HISS + one-dimensional multiphonon theory with HSE06 coupling run on low quartz (silica), bromine dopant on an oxygen site, N↑ − N↓ equivalent to 1 μB at q = 0 and 0 μB at q = -1 (remark: near or past the s-wave limit, so it only shows fast capture; such values missed their lab check badly, and real capture can be far faster) finished: direct multiphonon capture cross-section at 300 K (electron capture at charge 0) = 1.3e-13 cm²
r²SCAN+rVV10//rev-vdW-DF2 run on atomic N adsorbed on Ru(0001) precovered with 7.9 F per nm², 1.02 nm² cell (remark: the same calculation in rev-vdW-DF2 missed its lab check on clean surfaces) finished: formation energy (against NH3(g) and H2(g)) = 0.16 eV, change in adsorption energy from the clean surface (positive if weaker) = 0.54 eV
rev-vdW-DF2 run on reaction SiH3Cl* → SiH3* + Cl* on Si-terminated NiSi2(111) precovered with 3.3 (EtCp) per nm², cell cross-section 1.54 nm^2 (remark: the layer has a lower arrangement that the search missed; the barrier may be too high, as the path starts above the reactants' lowest state; the surface itself rearranges; the search may have missed a lower arrangement of the layer) finished: Si-Cl distance in the transition state (breaking bond) = 2.60 Å, magnitude of the transition state's imaginary frequency (rigid slab) = 151 cm-1, net Bader charge on the adsorbate in the transition state = -0.33 e, zero-point correction to the forward barrier = -0.04 eV
r²SCAN+rVV10 run on a free-standing (101) film of 4 cation layers cut from anatase (I41/amd) TiO2, 2×1 cell, with 1 × (O replaced by 2 F) on each face per 39 Å² cell (remark: not checked against measurements) finished: change from the bulk in the spacing between cation layers 1 and 2 (counted from the surface, mean of both faces) = 0.4 %, change from the bulk in the spacing between cation layers 2 and 3 (counted from the surface, mean of both faces) = 0.0 %
ωB97M-V/SMD//B3LYP-D4 with 12 explicit outer waters run on the aqueous equilibrium [Y(H2O)8]³⁺ + NO3⁻ ⇌ [Y(NO3)(H2O)7]²⁺ + H2O, ligand, in any protonation state: nitrate (remark: this method missed its lab check; the method's mean absolute error on like measurements is 1.8 log units) finished: log10 of the binding constant at 25 °C = 3.2, standard Gibbs energy of reaction at 25 °C = -18.2 kJ/mol
RPBE run on L11 PtCu finished: lattice constant a (hexagonal axes) = 2.757 Å, lattice constant c (hexagonal axes) = 13.073 Å
HSE06 run on monoclinic hafnium oxide, molybdenum dopant on a hafnium site, charge +1, spin 1/2, about C1 symmetry, nucleus: Hf with 7 O at 2.04 to 2.23 Å, 3.41 Å from the atom with the most spin finished: net spin on the atom (in its Voronoi cell) = 0.005 electrons, net s spin on the atom (in its PAW sphere) = 0.001 electrons, net p spin on the atom (in its PAW sphere) = 0.001 electrons, net d spin on the atom (in its PAW sphere) = 0.004 electrons
PBE0-D3(BJ) run on gaseous [Cd(NH2)2]2 finished: dipole moment = 0.14 D, HOMO energy = -6.20 eV, calculated HOMO-LUMO gap = 5.01 eV, zero-point energy = 266.8 kJ/mol, standard entropy at 298 K = 446 J/(mol K), harmonic wavenumber of the strongest infrared band = 479 cm-1
PBEsol ΔSCF on r²SCAN+rVV10 geometries run on bare Co(0001), surface Co atom (bonded to H and 9 Co, and to 2 B of the adsorbate; level with the adsorbate-free surface's top heavy atom) beside reacted B2H6 (split into B2H5 (on Co) and H (on Co)), coverage 1.19 per nm² (remark: its lab check passed, but had no case like this; its calibration, in a metal, may not carry over; other products may be lower; about the mean of a spin-split line) finished: core-level Co 2p3/2 binding energy (from the Fermi level, calibrated to one measured line) = 778.41 eV
RPBE at r²SCAN's lattice run on diamond cubic Si [Fd-3m], C on Si's site next to interstitial H, charge -1, C3v symmetry, local vibrational mode: the 2nd highest of 4, a bend or wag of H across its bond to C, 2-fold degenerate finished: harmonic wavenumber (64-site cell, one k-point) = 964 cm-1
r2SCAN run on a-InGaZnO (In:Ga:Zn = 4:2:3), O atom (neighbours Ga at 1.83 Å (which has 4 O), Zn at 1.96 Å (4 O), In at 2.10 Å (5 O)), defect-free, melt-quenched sample 6 (remark: not checked against measurements; a learned potential made the glass) finished: initial-state O 1s binding-energy shift (relative to its element's mean in the defect-free film) = 0.14 eV
ωB97M(2)//PBE0-D3(BJ) run on gas-phase reaction AlH2(NMe2) → AlH3 + MeN=CH2 (remark: not checked against measurements; the saddle lies below the separated products) finished: activation enthalpy at 298 K (one step) = 164.9 kJ/mol